DFT results

Q: What does a photodiode's simulation (drift-diffusion, with HSE06's gap and AMSET on r2SCAN's bands) give for B3 AlP (remark: for evenly absorbed light, since the calculation absorbs none)?
A: The saturation photocurrent density is 6639.8 A/cm².

Q: What does a photodiode's simulation (drift-diffusion, with HSE06's gap and AMSET on r2SCAN's bands) give for CdZn5Se3S3 [P1]?
A: The saturation photocurrent density is 7441.3 A/cm² and the quantum efficiency η at λ = 405 nm is 94 %.